Sr2PdPtBi2 (space group Pc, #7); rev-vdW-DF2; electronic DOS in a window of about ±0.4 eV centered on the Fermi energy 0.444 states/eV per atom
Cu2HgSnSe2Te2 (space group C2, #5); r²SCAN; electronic DOS in a window of about ±0.4 eV centered on the Fermi energy 0.114 states/eV per atom
Ca2CuAuZn4Sn2 (space group Amm2); rev-vdW-DF2; electronic DOS in a window of about ±0.4 eV centered on the Fermi energy 0.444 states/eV per atom; formation energy referenced to the I4mm phases of CaAuZn2Sn and CaCuZn2Sn -1.235 meV atom⁻¹
Ta4ZrNbW2Co4 (space group Amm2, #38); r²SCAN; electronic DOS in a window of about ±0.4 eV centered on the Fermi energy 0.882 states/eV per atom
Ti2Rh3Au (space group P2/m, #10); HISS; electronic DOS in a window of about ±0.4 eV centered on the Fermi energy 0.399 states/eV per atom
Cu3AsSe3S (space group R3m, #160); GGA-PBEsol; electronic DOS in a window of about ±0.4 eV centered on the Fermi energy 0.456 states/eV per atom; shear modulus (VRH average) 21.37 GPa; Young's modulus (Voigt–Reuss–Hill average) 58.58 GPa; Γ-point frequency of the computational cell's topmost phonon branch 310.0 cm^-1; formation energy referenced to the P-43m phases of Cu3AsS4 and Cu3AsSe4 3.676 meV atom⁻¹; ν_VRH 0.370
Hf2FeCoAl8 (space group I4/mmm, #139); AM05; electronic DOS in a window of about ±0.4 eV centered on the Fermi energy 0.413 states/eV per atom; spin polarisation in the vicinity of the Fermi level 3.93 %; maximum atom-resolved spin moment 0.780 μ_B
Ag4Al (space group I4/m, #87); LDA; electronic DOS in a window of about ±0.4 eV centered on the Fermi energy 0.264 states/eV per atom
Y2Fe4Si3Ge (space group Amm2); r²SCAN; electronic DOS in a window of about ±0.4 eV centered on the Fermi energy 0.834 states/eV per atom; shear modulus (VRH average) 88.25 GPa; Young's modulus (Voigt–Reuss–Hill average) 220.4 GPa; Γ-point frequency of the computational cell's topmost phonon branch 433.5 cm^-1; formation energy referenced to the I4/mmm phases of YFe2Ge2 and YFe2Si2 49.30 meV atom⁻¹; ν_VRH 0.248
Ir6SiGe (space group I-42m, #121); vdW-DF3-opt2; electronic DOS in a window of about ±0.4 eV centered on the Fermi energy 0.628 states/eV per atom; formation energy referenced to the I4/mcm phases of Ir3Si and Ir3Ge 2.507 meV atom⁻¹
In4Pb3GeTe4 (space group Cm, #8); r2SCAN+rVV10; electronic DOS in a window of about ±0.4 eV centered on the Fermi energy 0.109 states/eV per atom; Γ-point frequency of the computational cell's topmost phonon branch 219.8 cm^-1; formation energy referenced to the R-3m phases of InGeTe and InPbTe 1.419 meV atom⁻¹
BaAl3Si (space group I4mm, #107); r²SCAN; electronic DOS in a window of about ±0.4 eV centered on the Fermi energy 0.344 states/eV per atom; Γ-point frequency of the computational cell's topmost phonon branch 326.4 cm^-1
W3Zn2CdAl6 (space group Fmmm); HSE; electronic DOS in a window of about ±0.4 eV centered on the Fermi energy 0.065 states/eV per atom; Γ-point frequency of the computational cell's topmost phonon branch 397.1 cm^-1; formation energy referenced to the I4/mmm phases of WZnAl2 and WCdAl2 12.12 meV atom⁻¹
Sc3RuRh2 (space group P-3m1); optB88-vdW; electronic DOS in a window of about ±0.4 eV centered on the Fermi energy 0.372 states/eV per atom
TaNbWMo (space group I4/mmm, #139); GGA-PBEsol; electronic DOS in a window of about ±0.4 eV centered on the Fermi energy 0.697 states/eV per atom; shear modulus (VRH average) 90.86 GPa; Young's modulus (Voigt–Reuss–Hill average) 243.0 GPa; Γ-point frequency of the computational cell's topmost phonon branch 249.7 cm^-1; formation energy referenced to the P4/mmm phases of Ta2WMo and Nb2WMo -0.604 meV atom⁻¹; ν_VRH 0.337; vs measured: TaNbWMo (Im-3m): Young's modulus = 220 GPa (296 K, from compression stress-strain curve, compression test)
Mn2BiS (space group C2/m); GGA-PBEsol; electronic DOS in a window of about ±0.4 eV centered on the Fermi energy 0.689 states/eV per atom; spin polarisation in the vicinity of the Fermi level -22.62 %; maximum atom-resolved spin moment 3.202 μ_B
Zr2Ta2SiGe (space group Imma, #74); LDA; electronic DOS in a window of about ±0.4 eV centered on the Fermi energy 0.432 states/eV per atom
In (indium metal) (space group R-3m, #166); BLYP; electronic DOS in a window of about ±0.4 eV centered on the Fermi energy 0.656 states/eV per atom
PtPdNi2 (space group Cmmm, #65); HSE; electronic DOS in a window of about ±0.4 eV centered on the Fermi energy 0.372 states/eV per atom; spin polarisation in the vicinity of the Fermi level -49.16 %; maximum atom-resolved spin moment 1.355 μ_B
Mo2InGaO8 (space group Imm2); r2SCAN+rVV10; electronic DOS in a window of about ±0.4 eV centered on the Fermi energy 0.237 states/eV per atom; spin polarisation in the vicinity of the Fermi level 78.57 %; maximum atom-resolved spin moment 0.890 μ_B
YbAg2Si2 (space group Fmmm, #69); GGA-PBEsol; electronic DOS in a window of about ±0.4 eV centered on the Fermi energy 2.414 states/eV per atom; Γ-point frequency of the computational cell's topmost phonon branch 486.9 cm^-1
CuPb2As3 (space group Cc, #9), (010) biaxial strain, ε = +3%; HSE; electronic DOS in a window of about ±0.4 eV centered on the Fermi energy 0.149 states/eV per atom; mean biaxial stress (tension positive) 2.861 GPa
Cs2CoRhS4 (space group Imm2, #44); GGA-PBEsol; electronic DOS in a window of about ±0.4 eV centered on the Fermi energy 0.670 states/eV per atom; spin polarisation in the vicinity of the Fermi level -1.99 %; Γ-point frequency of the computational cell's topmost phonon branch 412.4 cm^-1; maximum atom-resolved spin moment 0.482 μ_B
Y3ScAl4Ge4 (space group Cm, #8); GGA-PBEsol; electronic DOS in a window of about ±0.4 eV centered on the Fermi energy 0.317 states/eV per atom; shear modulus (VRH average) 56.66 GPa; Young's modulus (Voigt–Reuss–Hill average) 140.3 GPa; Γ-point frequency of the computational cell's topmost phonon branch 325.0 cm^-1; formation energy referenced to the Cmcm phases of ScAlGe and YAlGe 9.730 meV atom⁻¹; ν_VRH 0.238